PtAlSn in F-43m
functional: HSE06
bulk modulus: 132 GPa